Computed values

Cu2AgSn6 in C2/m, no. 12 | r²SCAN | formation energy per atom: 0.16 eV/atom
Hf2Zr4MnSn2 in Amm2 | MACE-MPA-0 (machine-learned potential) (remark: doubtful: it relaxed to a cell whose proportions differ from the given one's by over 8%) | formation energy per atom: -0.35 eV/atom
SnSi2 in I4/mmm, no. 139 | r²SCAN | average volume per atom: 19.5 Å³/atom
C12H8Br2AuN4 in P-1, no. 2 | r²SCAN | largest Br–ligand distance in the first coordination shell: 3.125 angstrom
Pb4N2HCl in R-3m, no. 166 | r²SCAN+D3(BJ) | DOS near EF (about ±0.2 eV): 0.138 states/eV per atom
Zr3Ru4Ge4 in Immm | r²SCAN | calculated E_gap: 0.00 eV
hcp Al in P63/mmc, no. 194, +0.8% [0001] uniaxial strain | r²SCAN | DOS near EF (about ±0.2 eV): 0.390 states/eV per atom | Fermi-surface average of vF: 15.10 10⁵ m/s
PrMnTiSn2 in I-4m2, no. 119 | MACE-MPA-0 (machine-learned potential) (remark: without LO-TO splitting) | highest optical phonon frequency at Γ: 225 cm⁻¹
Ag3Ge in P63/mmc, no. 194 | r²SCAN | volumetric mass density: 9.472 g cm⁻³ | mean nearest-neighbour distance: 2.884 angstrom | lattice constant a: 5.855 angstrom | c: 4.680 angstrom | mean bond length between the Ag site and its 12 nearest neighbours: 2.907 angstrom
ScPt2Cd in P4/mmm, no. 123, cell parameters taken from ScPt2Zn | GGA-PBEsol | mean nearest-neighbour distance: 2.735 angstrom | mean bond length between the Cd site and its 10 nearest neighbours: 2.771 angstrom
Ta2CrCu in P4/mmm, no. 123 | GGA-PBEsol (remark: without LO-TO splitting) | highest optical phonon frequency at Γ: 272 cm⁻¹
SbOBr in P4/nmm, no. 129 | B1WC | calculated lowest direct band-gap energy E_dir: 3.119 eV
Ni2BC in Cc, no. 9 | PET-OMat-S (machine-learned potential) | Voigt–Reuss–Hill shear modulus: 45.38 GPa | aggregate Young's modulus Y (VRH): 122.1 GPa | largest normal-mode wavenumber at the simulation cell's Brillouin-zone center: 1149 cm⁻¹ | configurational energy (Amm2 ordering taken as zero): 16.03 meV/atom | ν (Hill average): 0.345 | polycrystalline longitudinal elastic wave velocity vl: 5.246 km s⁻¹
AgSnTlS3 in Cmcm, no. 63, ε_biax = +0.8% in the (001) plane | r²SCAN | lattice constant a: 3.893 angstrom | lattice parameter b: 14.25 angstrom | c: 10.52 angstrom | volumetric mass density: 6.002 g cm⁻³ | mean nearest-neighbour distance: 2.527 angstrom | min. Sn–1NN distance: 2.614 angstrom
Cu2UF6 in P321, no. 150 | SevenNet-0 (machine-learned potential) | bulk modulus B0: 66 GPa
Ge7S2SeTe4 in R3m, no. 160, +1.6% biaxial strain parallel to (0001), zero out-of-plane strain | GGA-PBEsol (remark: doubtful) | hole conductivity effective mass (directional harmonic mean): 0.434 m_0
In3AuAl3Ge2 in P-62m | HSE06 | average volume per atom: 20.1 Å³/atom
Sn3Ti2Se7Te3 in P3m1, no. 156 | rev-vdW-DF2 | formation energy per atom: -0.52 eV/atom
LiVC2O6 in R-3 | GGA-PBEsol | average volume per atom: 9.1 Å³/atom
UCo6Ge6 in P6/mmm, no. 191, +0.8% [11-20] uniaxial strain | MACE-MPA-0 (machine-learned potential) | average volume per atom: 13.7 Å³/atom
YRhH6 in R-3m, no. 166 | GGA-PBEsol | formation energy per atom: -0.46 eV/atom
Mo4GaGeC2 in P-6m2, no. 187 | LAK | DOS near EF (about ±0.2 eV): 0.488 states/eV per atom
Hf5W2 in R-3m, no. 166 | PET-MAD-S 1.6 (machine-learned potential) | formation energy per atom: 0.16 eV/atom
Mg2Ge2SbPAs2 in P1, on the lattice of Mg2Sn2SbPAs2 | r²SCANh | calculated E_gap: 0.95 eV